Computed values

glassy Ga2O3, Ga atom (neighbours O at 1.85, 1.92, 1.96, 2.04, 2.09 and 2.10 Å; nearest metal Ga at 2.82 Å; 3.77 Å from the defect) at an O vacancy (charge +2; the missing O was bonded to 3 Ga; nearest metals Ga at 1.9 Å, Ga at 2.1 Å, Ga at 2.3 Å, Ga at 3.0 Å and Ga at 3.1 Å) / HSE06 ΔSCF on r2SCAN geometries (remark: not checked against measurements; a learned potential made the glass; includes a lasting rearrangement of the glass; without the cell's charged background, about 0.2 eV higher per unit of positive charge) / Ga 2p chemical shift in binding energy, referenced to the average of all Ga sites in the defect-free film: -0.87 eV
amorphous Al2O3 surface with an OH density of 7.2 nm⁻², reaction [CH3S]* + Mo(CO)6 → [CH3S]Mo(CO)5* + CO at a full inhibitor layer of methanethiol (bound by MeSH + OH* → CH3S* + H2O; 4.5 per nm²), lateral cell area: 1.11 nm² / optB88-vdW//r2SCAN+rVV10 (remark: not checked against measurements; one patch of a glass that a learned potential made; the slab has a lower form) / TS energy relative to separated reactants: 0.42 eV / E_a from the adsorbed state: 1.24 eV / ΔE_r for forming the adsorbed products from the non-interacting reactants: 0.16 eV / overall reaction energy, separated reactants to separated products: 0.17 eV
reaction AlH2(dmap)* → AlH(dmap)* + H* on Al/Ni-terminated NiAl(110), dmap: 1-dimethylamino-2-propoxide / optB88-vdW//rev-vdW-DF2 (remark: the same calculation in rev-vdW-DF2 missed its lab check) / transition-state energy relative to the adsorbed reactant: 0.18 eV / TS energy vs. gas-phase reactant: -1.99 eV
the reaction Al(N(CH3)2)2I* → Al(N(CH3)2)I* + N(CH3)2* on Al/Sc-terminated Al3Sc(111) / r2SCAN+rVV10//rev-vdW-DF2 (remark: the same calculation in rev-vdW-DF2 missed its lab check) / transition-state energy relative to the adsorbed reactant: 0.69 eV / TS energy vs. gas-phase reactant: -1.61 eV
gas-phase dissociative ionization e⁻ + GaCl(OMe) → Ga(OMe)⁺ + Cl + 2 e⁻ / r2SCAN-D4//ωB97X-D3(BJ) (remark: not checked against measurements) / thermodynamic threshold energy at 0 K: 11.31 eV
3C-SiC (F-43m), Sc substituting for Si / HSE06 hybrid DFT (remark: not checked against measurements) / PL FWHM (300 K, electron capture, initial charge 0): 0.49 eV
reactant complex of the gas-phase ligand exchange Ir(acac)(CO)2 + AlH3 → IrH(CO)2 + AlH2(acac), singlet; acac: acetylacetonate / r2SCAN-D4//ωB97X-D3(BJ) (remark: not checked against measurements) / relative enthalpy ΔH at 298 K (isolated reactants taken as zero): -68.8 kJ/mol
the reaction Rh(EtCp)(chd)(g) + 35/2 H2(g) → Rh(s) + 13 CH4(g), chd: 1,3-cyclohexadiene / CCSD(T) with measured sublimation enthalpies / ΔH(298 K) of reaction: -12.06 eV
amorphous SiO2 surface with an OH density of 4.1 nm⁻², reaction [C2H3O2]* + WF6 → F* + [C2H3O2]WF5 at a full inhibitor layer of acetic acid (bound by AcOH + OH* → C2H3O2* + H2O; 3.4 per nm²), less one molecule per cell,, lateral cell area: 1.45 nm² / ωB97M-V//r2SCAN+rVV10 (remark: not checked against measurements; an unconfirmed saddle; one patch of a glass that a learned potential made; the slab has a lower form) / TS energy relative to separated reactants: 0.26 eV / E_a from the adsorbed state: 0.64 eV
(10-10) surface of AlN with one NH2 group bound to each outermost aluminum atom and one hydrogen atom to each outermost nitrogen atom, C atom (in C2H7AlN; bonded to 3 H and C) of the adsorbed product of the step N-AlEt2* + NH3 → N-AlEt(NH2)* + C2H6 (earlier: AlEt3 monomer binds at N-H and loses Et as C2H6), surface coverage 1.08 nm⁻² / r2SCAN ΔSCF on r2SCAN+rVV10 geometries (remark: not checked against measurements; the product may have lower forms) / C 1s chemical shift ΔE_b against C with 3 H and one C as neighbours in a free triethylaluminium (TEAl) molecule: -1.18 eV / initial-state part of the C 1s shift (relative to C bonded to 3 H and C in gaseous AlEt3): -0.14 eV / final-state (screening) part of the C 1s shift (relative to C bonded to 3 H and C in gaseous AlEt3): -1.04 eV
sinoite (Si2N2O), O monovacancy complexed with antisite N on the O sublattice, charge +1, Cs symmetry, local vibrational mode: the 2nd highest of 2, in a phonon gap / r2SCAN meta-GGA (remark: the structure may be metastable in r2SCAN; may lie within the host's longitudinal optical band) / greater of the fractional contributions to the mode kinetic energy from the 2 Si neighbours 1.61 Å away from the N of the defect: 0.29 / lesser of the fractional contributions to the mode kinetic energy from the 2 Si neighbours 1.61 Å away from the N of the defect: 0.29 / kinetic energy distribution (KED) fraction for the N atom in the defect: 0.12
gaseous AlCl(AsH3), name: (arsine)chloroaluminium / ωB97M-V without VV10//ωB97X-D3(BJ) (remark: not checked against measurements) / mean static electronic polarisability: 13.7 Å³